compound & case & theory & remark & coverage-induced change in adsorption energy from the clean surface (positive if weaker) [eV] \\
\hline
H$_2$ on C$_6$H$_6$/Mo(110) at a precoverage of 2.3 C$_6$H$_6$/nm² & supercell area of 1.75 nm² & optB88-vdW//rev-vdW-DF2 & the same calculation in rev-vdW-DF2 missed its lab check on clean surfaces; it may split as it lands; the clean surface's cell may differ in width & -0.02 \\
adsorbed H atom on B-precovered Ir(111), B precoverage 23.6 × 10¹⁴ cm⁻² & supercell area of 1.61 nm² & r2SCAN+rVV10//rev-vdW-DF2 & the same calculation in rev-vdW-DF2 missed its lab check on clean surfaces; the search may have missed a lower arrangement of the layer; the clean surface's cell may differ in width & -0.27 \\
CH2C(CH)CH2 adsorbed on Ru(0001) precovered with 12.6 O per nm² & 1.59 nm² cell & optB88-vdW//rev-vdW-DF2 & the same calculation in rev-vdW-DF2 missed its lab check on clean surfaces; the clean surface's cell may differ in width & 1.64 \\
CH3C(O)CHC(CH2)O adsorbed on Rh(111) precovered with 15.9 Si per nm² & 1.57 nm² cell & RPBE//rev-vdW-DF2 & the same calculation in rev-vdW-DF2 missed its lab check on clean surfaces; the clean surface's cell may differ in width & -0.16 \\